First-principles data

When BaLaCuBO5 in P4bm (+4.5% shear strain between [001] and [100]) is calculated with optB88-vdW, the calculated energy gap is 0.00 eV.
We ran HSE03 on MgGa2SiO6 in P-6m2, No. 187 (under 4.5 GPa) and found that its calculated energy gap is 1.85 eV.
When CoAg2Al in P3m1, No. 156 is calculated with DFT-r2SCAN, the calculated energy gap is 0.00 eV.
When Cd5HgS6 in P3m1 is calculated with HSE06@PBE, the calculated energy gap is 1.55 eV.
When a 2D sheet of HfSn2S5Se (in-plane ε_xx = ε_yy = +0.75%) is calculated with SCAN, the calculated energy gap is 1.06 eV.
We ran PBE0 on titanium dioxide in P3121, No. 152 (uniaxial strain ε = -0.5% along [11-20]) and found that its calculated energy gap is 5.84 eV. Experimentally, unstrained TiO2 (anatase, I41/amd) has a band gap of 3.29 eV.
We ran DFT-PBEsol on Sr3HfTiO7 in I4mm, No. 107 and found that its calculated energy gap is 1.87 eV.
We ran LAK on HfTiB2 in Pmc21, No. 26 and found that its calculated energy gap is 0.00 eV.
We ran DFT-HSE06 on CdS in P63mc (+0.5% biaxial strain in the (10-10) plane) and found that its calculated energy gap is 2.07 eV. In experiments on unstrained CdS (zincblende, F-43m), the band gap is 2.53 eV (300 K, direct).
When terbium arsenide in I4/mmm, No. 139 is calculated with DFT-r2SCAN, the calculated energy gap is 0.00 eV.
When Sc2GaAlO6 in Cm (on the lattice of In2GaAlO6) is calculated with DFT-r2SCAN, the calculated energy gap is 4.16 eV.
When CaMgPI in R3m is calculated with HSE06@PBE, the calculated energy gap is 2.73 eV.
When CrRuO3 in R3c, No. 161 is calculated with vdW-DF-cx (remark: not the ground state; doubtful: the gap is so narrow that the bands may be crossed or inverted), the calculated energy gap is 0.08 eV.
We ran DFT-PBEsol on C15 YIr2 (biaxially strained by -1.5% in the (001) plane, cell otherwise fixed) and found that its calculated energy gap is 0.00 eV. Measurements on unstrained YIr2 (Fd-3m) find a band gap of 0 eV (a metal, no gap).
We ran HSE06@PBE on Sn4S7Se in Pm, No. 6 (uniaxial strain ε = -1.5% along [100]) and found that its calculated energy gap is 1.49 eV.
When Ba2LaSbO6 in R-3, No. 148 (biaxially strained by +2% in the (0001) plane, cell otherwise fixed) is calculated with PBE0@PBE, the calculated energy gap is 5.91 eV.
We ran DFT-PBEsol on Y2VN2O2 in P-6m2 (at 2.5 GPa) and found that its calculated energy gap is 0.00 eV.
When Cs4BiNbI12 in R-3m, No. 166 is calculated with DFT-r2SCAN, the calculated energy gap is 0.34 eV.
When AuIn4 in Ccce, No. 68 (-2% (010) biaxial strain) is calculated with DFT-r2SCAN, the calculated energy gap is 0.00 eV.
When lithium digermanate in Ccc2, No. 37 is calculated with DFT-r2SCAN, the calculated energy gap is 3.99 eV.
We ran DFT-PBEsol on chromium nitride in I4/mmm, No. 139 (uniaxial [001] strain of +2%, laterally clamped) and found that its calculated energy gap is 0.00 eV.
When Zr4Nb2CN5 in Pm, No. 6 (-2% (100) biaxial strain) is calculated with DFT-PBE, the calculated energy gap is 0.00 eV.
When zinc-blende magnesium sulfide is calculated with GW (G₀W₀@PBE), the calculated energy gap is 5.14 eV.
We ran DFT-r2SCAN on TaNbC2 in P-6m2, No. 187 (under 10 GPa) and found that its calculated energy gap is 0.00 eV.